Computed values

| crystal | symmetry | system | theory | remark | result |
|---|---|---|---|---|---|
| rutile (TiO2) | - | (Ga_Ti–V_O) defect complex, charge 0, spin 1/2, about C1 symmetry, nucleus: Ti with 6 O at 2.00 to 2.02 Å, with the most spin | r2SCAN on HSE06 geometries | not checked against measurements; the defect's images may have set the spin's place | ⁴⁷Ti quadrupolar coupling constant 20.2 MHz |
| reaction Pt(CH3)3(Cp)* → Pt(CH3)2(Cp)* + CH3* on Si-terminated PtSi(011) (axes b < a < c) precovered with 3.8 CH3 per nm² | - | 1.58 nm² cell | RPBE//rev-vdW-DF2 | the saddle is mainly another motion than the bond's breaking | apparent activation energy relative to the gas-phase reactant 1.11 eV |
| reaction of HF with Ge(OH)3(NHGeF3) in water to give GeF4 and Ge(OH)3(NH2) | - | undissociated molecules at 1 mol/L in pure water, no explicit solvent | PBE0-D3(BJ)/SMD//B3LYP-D4 | checked against only a few measurements; the continuum hydrates HF too weakly | Gibbs free energy of reaction at 25 °C 0.1 kJ mol⁻¹ |
| perovskite BaZrO3 with 1 Al for Zr and 1 Ta for Zr in 8 formula units | - | lowest arrangement found, stress-free, space group Pm-3m | r2SCAN+rVV10 | not checked against measurements | calculated electronic band gap 3.3 eV |
| h-BN | - | (Al_B–N_B) defect complex, at the measured lattice, charge +1, spin 1/2, about C1 symmetry, nucleus: N with 1 N at 1.38 Å and 2 B at 1.46 to 1.48 Å, 1.38 Å from the atom with the most spin | HSE06 hybrid DFT | - | net p-electron spin within the atom's projector augmented-wave sphere 0.056 electrons |
| bare Rh(111) | - | ordered monolayer of the alkyne C10H18 (R-C≡CH → RCC* + ½ H2, R = octyl), 5.36 molecules per nm², 1 per cell | optB88-vdW on rev-vdW-DF2 geometries | not checked against measurements | monolayer formation energy per molecule from the uncoated substrate and the vapor (negative values favorable) -2.67 eV |
| N on O's site in amorphous Ga-Zn oxide (Ga:Zn = 1:2) | - | at an O site originally bonded to Ga at 1.77 Å, Zn at 1.90 Å, Zn at 1.96 Å | r2SCAN meta-GGA | a learned potential made the glass; not checked against measurements, and a related check on crystals missed; the RPA puts such levels lower in energy; one site in one model | (1+/1-) CTL below the CBM 0.63 eV |
| H2O* + O* -> 2 OH* on Mo(110), O precoverage 8.0 per nm² | - | 1.12 nm² cell | harmonic transition-state theory on RPBE//rev-vdW-DF2 | the layer rearranges into a higher form than its reference, and a lower one may exist | base-10 logarithm of the per-site forward rate constant in s⁻¹ at 200 °C and unit coverages 7.0; base-10 logarithm of the per-site forward rate constant in s⁻¹ at 300 °C and unit coverages 8.0; base-10 logarithm of the per-site forward rate constant in s⁻¹ at 400 °C and unit coverages 8.6; log10 of the reverse reaction rate per site in s⁻¹ at unit coverages and 300 °C 7.4 |
| surface reaction CH3CH2CH2N(CH3)CH3_ads → CH3CHCH2N(CH3)CH3_ads + H_ads on NiSi(010) terminated by both Ni and Si atoms (axis convention b < a < c) | - | - | rev-vdW-DF2 | this method missed its lab check | forward activation barrier from the adsorbed reactant 0.94 eV; apparent activation energy relative to the gas-phase reactant -0.34 eV |
| the gas-phase protolysis RhCl3 + HBr → RhBrCl2 + HCl | - | - | CCSD(T)//ωB97X-D3(BJ) | the same calculation in ωB97M-V missed its lab check on activation energies; a ground state's spin is unsure; its basis overbinds saddles with such heavy atoms, so the barrier is probably too low | activation enthalpy ΔH‡ at 298 K for the singlet pathway from isolated reactants -24.7 kJ mol⁻¹ |
| orthorhombic TiSi2 | Cmcm, orthorhombic | phosphorus trapped by the silicon vacancy, the lowest of the inequivalent Si sites, P next to 2 Si and 6 Ti, including the vacancy's formation, P taken from PH3 with release of H2, removed Si referred to the pure element | RPBE on rescaled r2SCAN geometries | not checked against measurements | E_sol (no ZPE) 0.15 eV; zero-point-corrected dissolution energy (zero-point term from r²SCAN) -0.02 eV |
| amorphous In-Zn oxide (In:Zn = 5:1) | - | 12 O atoms (those within 4 Å of the defect) at interstitial H (charge -1; as H on metal; nearest metals In at 1.8 Å, In at 1.9 Å, In at 2.1 Å, Zn at 3.1 Å and In at 3.4 Å) | r2SCAN meta-GGA | not checked against measurements; a learned potential made the glass; the structure isn't a minimum in HSE06; usually not the lowest form at this charge; without the cell's charged background, about 0.2 eV higher per unit of positive charge | average initial-state O 1s BE shift vs. the same atoms in the defect-free cell -0.14 eV |